Simulation summary

Compound	Space group	Theory	Bulk modulus B [GPa]
Nb3O5F4	P1	r2SCAN+rVV10	115